[HSE] Al3AsNP (Imm2, No. 44): calculated direct band gap = 1.212 eV
[PET-MAD-S 1.6 (machine-learned potential)] As2GaIn2N (I-4m2, No. 119): lowest optical phonon frequency at Γ (imaginary shown as negative) = 60.88 cm-1